r²SCAN gives monoclinic Mg3Li2F8 (C2/m, #12) a volume of 10.8 Å³ per atom.

r²SCAN gives the (001) surface of BaCo2GeSi (I4mm) (another cut, no spin) a surface energy of 1.04 J/m².

DD-r2SCANH with spin-orbit coupling predicts that trigonal HfH2P2O6 (P-3, #147) has a calculated band gap of 8.99 eV.

r²SCAN gives YPdGa (Pnma) a volume of 19.6 Å³ per atom.

r²SCAN predicts that ThPtAu2 (Pmmn) has a net magnetic moment of 0.00 μB per atom.

r²SCAN predicts that a cubic PdLu2Li(110) slab (Fm-3m, #225) has a surface energy of 1.08 J/m².

r²SCAN gives orthorhombic Zn3Co4Ge3 (C222, #21) a largest atomic moment of 1.58 μB, a magnetisation of 0.09 T and a size of the spin polarisation at Fermi level of 16 %.

VASP (PBE) predicts that a gate stack of TaC, 1.8 nm of HfO2 and 0.7 nm of interfacial SiO2 with 1 titanium atom(s) incorporated in the cap plane and 2 nitrogen atom(s) in the oxygen plane has a threshold voltage of 0.443 V, a log10 of the gate leakage of -4.61 A/cm² and an effective work function of 4.65 eV.

r²SCAN gives tetragonal Ga2BeSe4 (I-4, #82) a volume of 22.4 Å³ per atom.

Our DFT code (PBEsol) gives ZrO2: monoclinic ZrO2 with 2 O, 1 Si and 1 H added, and 1 Zr removed, in charge state −1, structure ad84d1 an energy from the start of -0.64 eV.

HSE06 gives cubic Sc2Sr3Ge3O12 (Ia-3d, #230) a calculated band gap of 5.24 eV.

r²SCAN gives the (010) surface of BaLuSnSe (Cmcm) a work function of 1.38 eV.